r2SCAN+U+rVV10 run on CrOF (P2_1/m) finished: non-dispersion part of the exfoliation energy = 3.6 meV/Å²